| compound | space group | system | method | remark | vacuum work function [eV] |
|---|---|---|---|---|---|
| tin arsenide (SnAs) | - | (110) thin film, ca. 12 Å thick, outermost tin exchanged for silicon | PBEsol | - | 4.90 |
| MgTaGe | - | (001) film, about 14 Å thick (on the ordered crystal's own axes), with Al for the outermost Mg | HSE06 | - | 4.38 |
| MgNi2As(010) surface | Cmcm | 4.8 Å slab | r2SCAN | - | 3.98 |
| TiMoSeTe3 | C2/m | 2D slab, 1-layer-thick film | r²SCAN+rVV10 | doubtful | 5.25 |
| CoPd2(001) surface | Immm | 8.1 Å slab | PBEsol | - | 4.72 |
| LaZnAl(100) surface | Imm2 | 4.6 Å slab | r2SCAN | - | 3.48 |
| NbW4Mo(11-20) surface | P3m1 | 9.0 Å slab | r2SCAN | - | 4.70 |
| Mn8N | - | (111) thin film, ca. 8 Å thick, outermost manganese exchanged for iron | HSE06 | doubtful | 4.86 |